With r2SCAN on HSE06 geometries, we obtain for Hf(C) in C in No. 227 (charge +1, spin 1/2, about Cs symmetry, nucleus: C with 4 C at 1.51 to 1.60 Å and 1 Hf at 2.27 Å, 1.53 Å from the atom with the most spin, mean of 2 alike) a net spin on the atom (in its Voronoi cell) of 0.003 electrons. With r2SCAN on HSE06 geometries, we obtain for Ag(Hf) in m-HfO2 (charge -2, spin 1/2, about C1 symmetry, nucleus: Hf with 7 O at 1.99 to 2.27 Å, 3.7 Å from the atom with the most spin) a net spin on the atom (in its Voronoi cell) of 0.004 electrons. With PBEsol on HSE06 geometries, we obtain for Sc on Si's site next to vanadium (V, which isn't a vacancy) on Si's site in 4H-SiC in P63mc (4H polytype, charge -1, spin 1/2, on the quasi-cubic site of Si and the quasi-cubic site of Si, about C1 symmetry, nucleus: Si with 4 C at 1.82 to 1.89 Å, 3.14 Å from the atom with the most spin) a net spin on the atom (in its Voronoi cell) of 0.014 electrons. Calculations on the Hf(Si)–O(i) complex in beta-Si3N4 (charge -1, spin 1/2, about C1 symmetry, nucleus: Hf with 4 N at 1.99 to 2.08 Å and 1 O at 2.04 Å, part of the defect, 2.04 Å from the atom with the most spin) with DD-PBE0 on HSE06 geometries (remark: this charge is never the stable one) yield a net spin on the atom (in its Voronoi cell) of -0.013 electrons. With HSE06, we obtain for the Zr(Al)–H(i) complex in wurtzite AlN (charge +1, spin 1/2, about Cs symmetry, nucleus: Al with 4 N at 1.88 to 1.90 Å, 3.63 Å from the atom with the most spin) (remark: this charge is never the stable one) a net spin on the atom (in its Voronoi cell) of 0.004 electrons, a net s spin on the atom (in its PAW sphere) of 0.001 electrons, a net p spin on the atom (in its PAW sphere) of 0.001 electrons and a net d spin on the atom (in its PAW sphere) of 0.001 electrons. Calculations on the Al(Y)–Va(O) complex in cubic Y2O3 in No. 206 (charge -1, spin 1/2, on the Y site with 6 O at a mean 2.28 Å, about C1 symmetry, nucleus: Y with 5 O at 2.18 to 2.34 Å, 4.12 Å from the atom with the most spin) with PBEsol on HSE06 geometries yield a net spin on the atom (in its Voronoi cell) of 0.183 electrons. Calculations on the La(Zr)–Ti(Hf) complex in ordered Hf0.5Zr0.5O2 in No. 7 (polar orthorhombic phase, Hf and Zr in alternate (001) planes, charge -2, spin 1/2, about C1 symmetry, nucleus: La with 8 O at 2.21 to 2.83 Å, part of the defect, 3.58 Å from the atom with the most spin) with HSE06 yield a net spin on the atom (in its Voronoi cell) of 0.001 electrons and a net f spin on the atom (in its PAW sphere) of 0.001 electrons. With DD-PBE0 on HSE06 geometries, we obtain for Mn(Zr) in monoclinic ZrO2 in No. 14 (charge -1, spin 2, about C1 symmetry, nucleus: Zr with 7 O at 2.05 to 2.28 Å, 3.13 Å from the atom with the most spin) a net spin on the atom (in its Voronoi cell) of 0.004 electrons. With r2SCAN on HSE06 geometries, we obtain for C on Al's site next to La on Al's site in α-Al2O3 in R-3c (charge +2, spin 1/2, about C1 symmetry, nucleus: Al with 6 O at 1.84 to 1.97 Å, 3.75 Å from the atom with the most spin) a net spin on the atom (in its Voronoi cell) of 0.013 electrons. With HSE06, we obtain for Ir on Ti's site in rutile TiO2 in P42/mnm (charge +3, spin 1, about D2h symmetry, nucleus: Ti with 6 O at 1.91 to 2.09 Å, 3.65 Å from the atom with the most spin, mean of 4 alike) (remark: the ground state is unsure) a net spin on the atom (in its Voronoi cell) of -0.002 electrons and a net d spin on the atom (in its PAW sphere) of -0.003 electrons. With HSE06, we obtain for In on Si's site next to Te on Si's site in diamond cubic Si in Fd-3m (charge 0, spin 1/2, about C3v symmetry, nucleus: Si with 3 Si at 2.33 to 2.34 Å and 1 Te at 2.61 Å, with the most spin, mean of 3 alike) (remark: the cell is far too small for this state) a net spin on the atom (in its Voronoi cell) of 0.083 electrons, a net s spin on the atom (in its PAW sphere) of 0.002 electrons, a net p spin on the atom (in its PAW sphere) of 0.026 electrons and a net d spin on the atom (in its PAW sphere) of 0.001 electrons. Calculations on Mn(Si) in zinc-blende Si0.5Ge0.5 (an ordered alloy, charge +1, spin 1, about Td symmetry, nucleus: Si with 4 Ge at 2.40 Å, 5.55 Å from the atom with the most spin, mean of 6 alike) with HSE06 (remark: may be spin-contaminated) yield a net spin on the atom (in its Voronoi cell) of -0.001 electrons. With HSE06, we obtain for B on Ga's site next to Fe on Ga's site in wurtzite GaN in P63mc (charge 0, spin 5/2, about C1 symmetry, nucleus: Ga with 4 N at 1.94 to 1.95 Å, 3.22 Å from the atom with the most spin) a net spin on the atom (in its Voronoi cell) of 0.009 electrons, a net s spin on the atom (in its PAW sphere) of 0.002 electrons, a net p spin on the atom (in its PAW sphere) of 0.005 electrons and a net d spin on the atom (in its PAW sphere) of 0.004 electrons. Calculations on Ge on P's site in zinc-blende InP in F-43m (charge 0, spin 1/2, about C1 symmetry, nucleus: P with 4 In at 2.55 to 2.58 Å, 4.13 Å from the atom with the most spin) with DD-PBE0 on HSE06 geometries (remark: sensitive to the k-mesh) yield a net spin on the atom (in its Voronoi cell) of 0.041 electrons. Calculations on the Al(Si)–Si(Hf) complex in hafnon (HfSiO4) (charge 0, spin 1/2, about C1 symmetry, nucleus: Hf with 8 O at 2.10 to 2.43 Å, 3.54 Å from the atom with the most spin) with HSE06 (remark: a lower, rearranged state exists) yield a net spin on the atom (in its Voronoi cell) of -0.003 electrons and a net d spin on the atom (in its PAW sphere) of -0.003 electrons. Calculations on Mn(Si) in sinoite (Si2N2O) (charge -2, spin 5/2, about C1 symmetry, nucleus: Si with 1 O at 1.64 Å and 3 N at 1.64 to 1.75 Å, 3.0 Å from the atom with the most spin) with PBEsol on HSE06 geometries yield a net spin on the atom (in its Voronoi cell) of 0.017 electrons.